First-principles data

the gas-phase dissociative electron attachment e⁻ + PMe2Ph → PMePh + CH3⁻ by PBE0-D3(BJ)//ωB97X-D3(BJ) (remark: not checked against measurements) => reaction threshold energy from thermochemistry at 0 K 2.93 eV
gas-phase dissociative electron attachment e⁻ + S(OMe)2 → S(OMe)⁻ + OCH3 by CCSD(T)//ωB97X-D3(BJ) (remark: not checked against measurements) => reaction threshold energy from thermochemistry at 0 K 1.07 eV
gas-phase dissociative ionization e⁻ + OPh → Ph + O⁺ + 2 e⁻, parent molecule: phenoxyl radical by ωB97M-V//ωB97X-D3(BJ) (remark: not checked against measurements; unsure, as CCSD(T) disagrees) => reaction threshold energy from thermochemistry at 0 K 19.29 eV
the gas-phase dissociative ionization e⁻ + SnHCl2 → SnHCl⁺ (rearranged) + Cl + 2 e⁻ by PBE0-D3(BJ)//ωB97X-D3(BJ) (remark: not checked against measurements) => reaction threshold energy from thermochemistry at 0 K 11.02 eV